formula  symmetry  system  theory  remark  result
gallium(III) phosphide (GaP)  -  O_{P} defect, M_tot = 0 μ_B at q = +1, M_tot = 1 μ_B at q = 0  r²SCAN  this level is far from its measurements; such values missed their lab check  emission width at 0 K (electron capture at charge +1) 0.13 eV; emission width at 0 K (hole capture at charge 0) 0.20 eV
4H-silicon carbide  P6_3mc, no. 186  Mn_{Si} defect, at a hexagonal (h) Si lattice site, total spin moment 4 μB in the -1 charge state and 5 μB in the -2 charge state  r²SCAN  such values missed their lab check  emission width at 0 K (hole capture at charge -2) 0.36 eV
zinc-blende Si0.5Ge0.5  -  S_{Si} defect, ordered-alloy cell, N↑ − N↓ equivalent to 0 μB with defect charge +2 and 1 μB with defect charge +1  DD-r²SCAN  such values missed their lab check  emission width at 0 K (electron capture at charge +2) 0.07 eV; emission width at 0 K (hole capture at charge +1) 0.07 eV
gallium(III) nitride (GaN)  -  V_{Ga}–As_{N} center, M_tot = 1 μ_B at q = -2, M_tot = 0 μ_B at q = -3  DD-r²SCAN  such values missed their lab check  emission width at 0 K (hole capture at charge -3) 0.36 eV
alpha-quartz SiO2  P3221  As on Si's site next to interstitial H, net spin 1 μB at charge -1 and 0 μB at charge -2, in a metastable form at charge -1  r²SCAN  one charge is never the lowest (negative U); the pair isn't bound at some charges; such values missed their lab check  emission width at 0 K (hole capture at charge -2) 0.60 eV
m-hafnium dioxide  -  N_{i}–H_{i} center, M_tot = 1 μ_B at q = +1, M_tot = 0 μ_B at q = 0, metastable state at q = 0  HISS  one charge is never the lowest (negative U); the host also self-traps holes; such values missed their lab check  emission width at 0 K (hole capture at charge 0) 0.59 eV
aluminum nitride (AlN)  -  Cd_{Al} defect, M_tot = 2 μ_B at q = +1, M_tot = 1 μ_B at q = 0  HISS  such values missed their lab check  emission width at 0 K (electron capture at charge +1) 0.50 eV
diamond cubic Si  Fd-3m  C on Si's site next to a vacancy of Si, net spin 1 μB at charge +1 and 0 μB at charge 0  DD-r²SCAN  the spin is unsure; may be a broken-symmetry spin state; such values missed their lab check  emission width at 0 K (electron capture at charge +1) 0.06 eV
α-aluminium oxide  -  Ru_{i} defect, M_tot = 2 μ_B at q = +4, M_tot = 1 μ_B at q = +3  DD-r²SCAN  the same atoms are lower as another defect; it has rearranged away from the named sites; an unsure charge correction; such values missed their lab check  emission width at 0 K (electron capture at charge +4) 0.73 eV
germanium (Ge)  -  V_{Ge}–C_{Ge} center, M_tot = 1 μ_B at q = -1, M_tot = 2 μ_B at q = -2  DD-r²SCAN  the spin is unsure; depends on the cell's size; such values missed their lab check  emission width at 0 K (electron capture at charge -1) 0.06 eV; emission width at 0 K (hole capture at charge -2) 0.04 eV
hexagonal La2O3  P-3m1  Mn on La's site, net spin 3 μB at charge +1 and 4 μB at charge 0, in a metastable form at charge +1  HISS  one charge is never the lowest (negative U); may be a broken-symmetry spin state; such values missed their lab check  emission width at 0 K (electron capture at charge +1) 0.48 eV
beta-Ga2O3  C2/m  vacancy of O next to a vacancy of O, on the O site with 3 Ga neighbours at a mean 1.91 Å and the O site with 4 Ga neighbours at a mean 2.01 Å, net spin 1 μB at charge +3 and 0 μB at charge +2, in a metastable form at charge +2  DD-r²SCAN  one charge is never the lowest (negative U); the pair isn't bound at some charges; such values missed their lab check  emission width at 0 K (electron capture at charge +3) 0.46 eV
beta-Si3N4  P63/m  Ta on Si's site, net spin 0 μB at charge +1 and 1 μB at charge 0  DD-r²SCAN  such values missed their lab check  emission width at 0 K (electron capture at charge +1) 0.51 eV; emission width at 0 K (hole capture at charge 0) 0.53 eV
gallium(III) arsenide (GaAs)  -  Ru_{Ga} defect, M_tot = 1 μ_B at q = 0, M_tot = 2 μ_B at q = -1  DD-r²SCAN  the spin is unsure; such values missed their lab check  emission width at 0 K (hole capture at charge -1) 0.12 eV
monoclinic zirconium oxide  P2_1/c, no. 14  Te_{O} defect, 3-fold Zr-coordinated O site, mean distance 2.09 Å, total magnetic moment 0 μB for q = 0 and 1 μB for q = -1  HISS  the host also self-traps holes; such values missed their lab check  emission width at 0 K (hole capture at charge -1) 0.53 eV
zinc-blende ZnS  F-43m  Sn on Zn's site, net spin 1 μB at charge +1 and 0 μB at charge 0  DD-r²SCAN  such values missed their lab check  emission width at 0 K (electron capture at charge +1) 0.22 eV; emission width at 0 K (hole capture at charge 0) 0.24 eV
carbon (C)  Fd-3m, no. 227  V_{C} defect, M_tot = 3 μ_B at q = -1, M_tot = 2 μ_B at q = -2  HSE06  such values missed their lab check  emission width at 0 K (electron capture at charge -1) 0.21 eV; emission width at 0 K (hole capture at charge -2) 0.21 eV
CuAu-I ordered InGaAs2  P-4m2  Pt on Ga's site, net spin 0 μB at charge +1 and 1 μB at charge 0  r²SCAN  the spin is unsure; such values missed their lab check  emission width at 0 K (electron capture at charge +1) 0.08 eV